First-principles data

| Compound | Case | Theory | Remark | Passivation reaction energy (negative if exothermic) exchanging atoms with orthorhombic S8 and H2 molecules (Fermi level at mid-gap of Si) [eV] | Reaction energy for passivation by H$_2$S with release of 1/2 H$_2$ (E$_F$ at Si mid-gap, negative = exothermic) [eV] |
|---|---|---|---|---|---|
| SH-decorated Si dangling bond with three Si back-bonds near the Al$_2$O$_3$/Si(001) interface | 0.9 Å inside the Si from interface 1, where its top (001) surface meets Al$_2$O$_3$ | r2SCAN meta-GGA | one site in one model; the site was built around H, so may be tight; a lower structure may be missing; the passivant also bonds to other atoms; not checked against measurements | -0.33 | -0.05 |